First-principles data

With DFT-LDA, we obtain for rock-salt gallium telluride a DOS near E_F (about ±0.2 eV) of 0.418 states/eV per atom and a Fermi-surface average of v_F of 11.00 10⁵ m/s.
With DFT (PBEsol), we obtain for orthorhombic strontium orthostannate (Sr₂SnO₄) (space group Cmce) a lattice parameter a of 5.715 Å, a b lattice parameter of 12.44 Å, a length of lattice vector c of 5.843 Å, a ρ of 5.724 g/cm^3, an average nearest-neighbor distance of 2.155 Å and an average distance between Sr and its 8 nearest neighbours of 2.709 Å.